First-principles data

Formula, Space group, Method, Result
Ge7SnSi2, Imm2, PBEsol, average nearest-neighbor distance around Sn (CN = 4) 2.585 Å
Zn4SnCdMg2O8, P1, PBEsol, average nearest-neighbor distance around Sn (CN = 4) 2.196 Å
SnGeSi8C10, Pm, PBEsol, average nearest-neighbor distance around Sn (CN = 4) 2.076 Å; average nearest-neighbor distance around Ge (CN = 4) 1.953 Å
Sn2GeSi3N8, Pm, PBEsol, average nearest-neighbor distance around Sn (CN = 4) 2.005 Å
SnHfGe2Si2N8, Pm, PBE, average nearest-neighbor distance around Sn (CN = 4) 2.040 Å; average nearest-neighbor distance around Hf (CN = 4) 2.034 Å
SnGeSi2O8, P1, PBEsol, average nearest-neighbor distance around Sn (CN = 4) 1.950 Å
Zr2SnGeSi2N8, Pm, PBE, average nearest-neighbor distance around Sn (CN = 4) 2.030 Å; average nearest-neighbor distance around Zr (CN = 4) 2.073 Å
Sn3PbGe4Si4, Cm, r2SCAN, average nearest-neighbor distance around Sn (CN = 4) 2.670 Å; average nearest-neighbor distance around Pb (CN = 4) 2.691 Å
SnGe2N4, P21/m, PBEsol, average nearest-neighbor distance around Sn (CN = 4) 2.018 Å; average nearest-neighbor distance around Ge (CN = 4) 1.854 Å
SnSiO4, P21, PBE, average nearest-neighbor distance around Sn (CN = 4) 1.974 Å
SnSi4, C2, PBEsol, average nearest-neighbor distance around Sn (CN = 4) 2.578 Å
SnGe2CSi8, C2, r2SCAN, average nearest-neighbor distance around Sn (CN = 4) 2.492 Å; average nearest-neighbor distance around C (CN = 4) 2.008 Å
Sn2Si3Ge5, Cm, PBE, average nearest-neighbor distance around Sn (CN = 4) 2.645 Å
SnSi3S8, C2, PBE, average nearest-neighbor distance around Sn (CN = 4) 2.440 Å; average nearest-neighbor distance around Si (CN = 4) 2.157 Å
SnZn2GeN4, Pc, PBEsol, average nearest-neighbor distance around Sn (CN = 4) 2.050 Å
SnTaSi8C10, Pm, PBE, average nearest-neighbor distance around Sn (CN = 4) 2.164 Å; average nearest-neighbor distance around Ta (CN = 4) 2.079 Å
Ba4CdSnAs4, Cm, PBEsol, average nearest-neighbor distance around Sn (CN = 4) 2.954 Å
SiSn, Cm, PBEsol, average nearest-neighbor distance around Sn (CN = 4) 2.666 Å
Sn2GeN4, P21/m, PBEsol, average nearest-neighbor distance around Sn (CN = 4) 2.027 Å; average nearest-neighbor distance around Ge (CN = 4) 1.872 Å
Sn2Si3Ge11, Pm, r2SCAN, average nearest-neighbor distance around Sn (CN = 4) 2.567 Å; average nearest-neighbor distance around Si (CN = 4) 2.485 Å
SnGeSi, Cm, r2SCAN, average nearest-neighbor distance around Sn (CN = 4) 2.654 Å
SnTi2Si3O12, P1, PBEsol, average nearest-neighbor distance around Sn (CN = 4) 1.940 Å
PbSnGe2Si16, Pm, PBE, average nearest-neighbor distance around Sn (CN = 4) 2.546 Å; average nearest-neighbor distance around Pb (CN = 4) 2.598 Å
SnSi3, P21/m, PBEsol, average nearest-neighbor distance around Sn (CN = 4) 2.632 Å
SnHfC2, Cm, PBE, average nearest-neighbor distance around Sn (CN = 4) 2.208 Å; average nearest-neighbor distance around Hf (CN = 4) 2.182 Å
SnHfGeSi3N8, Pm, PBE, average nearest-neighbor distance around Sn (CN = 4) 2.043 Å; average nearest-neighbor distance around Hf (CN = 4) 2.027 Å
SnMg4GeSi2N8, P1, PBE, average nearest-neighbor distance around Sn (CN = 4) 2.063 Å
ZrSnHf2Si2O12, C2, LDA, average nearest-neighbor distance around Sn (CN = 4) 1.917 Å; average nearest-neighbor distance around Zr (CN = 4) 1.943 Å